DFT results

rhombohedral Au2PdSn4 in R-3m by HSE03+SOC => calculated bandgap energy 0.0 eV
trigonal CoAg3Sn4 in P-3m1 by r2SCAN+rVV10 => N(E) within ~0.2 eV of EF 0.390 states/eV per atom
FeAuSb4 in P2/m, +1.5% biaxial strain in the (001) plane by PBEsol+DMFT => largest persistent d-electron local moment in the paramagnet 0.526 μB, highest instantaneous on-site magnetic moment of the d electrons 1.720 μB, quasiparticle mass enhancement 1.432
cubic Co4Mn3Fe in Im-3m by PBEsol (remark: without LO-TO splitting) => ω_max(Γ) 322 cm^-1
tetragonal CaMgPb2P4 in I-4 by PBEsol => orientationally averaged effective hole mass (harmonic average) 0.255 mₑ
tetragonal magnesium orthogermanate in I-42d by PBEsol => volumetric mass density 3.638 g cm⁻³, mean nearest-neighbour distance 1.826 Å, a 7.109 Å, c 6.692 Å, mean bond length between the Mg site and its 4 nearest neighbours 1.978 Å; vs observed: Mg2GeO4 (olivine, Pnma): density = 4.04 g/cm³
rhombohedral Li3AgCl4 in R3m by WC (remark: without LO-TO splitting) => ω_max(Γ) 433 cm^-1
cubic SrCo3V4O12 in Im-3, constrained to the CaCo3V4O12 lattice by PBEsol (remark: doubtful) => N(E) within ~0.4 eV of EF 0.829 states/eV per atom, spin polarization P close to the Fermi level -26.13 %
tetragonal ZrTaNbSb in I4/mmm by SevenNet-l3i5 (machine-learned potential) => heat of formation -0.1 eV per atom
Ti3MoGa2 in Cmmm by SevenNet-l3i5 (machine-learned potential) => heat of formation -0.4 eV per atom
Fr2Sb3 in Fmmm by HSE06 => calculated direct band gap 0.688 eV
TiIr in Pm-3m, at 8 GPa by PBEsol => R(589 nm) 43.18 %, k (589 nm) 2.160, refractive index at 193 nm 1.081
tetragonal RhCo3Ni2Ga6 in I4/mmm, biaxially strained by +3% in the (110) plane by SevenNet-0 (machine-learned potential) => strain energy Es 6.204 meV per atom, average in-plane stress (tensile positive) 2.838 GPa
trigonal TaSnSSe3 in P3m1 by optB88-vdW => N(E) within ~0.2 eV of EF 0.393 states/eV per atom
monoclinic CsCdAlP2 in C2/m by PET-MAD-S 1.6 (machine-learned potential) => modulus of rigidity (Hill average) 12.91 GPa, VRH-averaged elastic modulus E 34.04 GPa, νH 0.318, isotropic aggregate VP 3.507 km s⁻¹, polycrystalline transverse sound velocity 1.811 km s⁻¹, Debye temperature from elastic constants 198.3 K
orthorhombic barium titanate in Amm2 by AM05 => conduction-band effective mass 0.71 mₑ; vs observed: BaTiO3 (P4mm): electron mass = 6.5 m_e (n-type)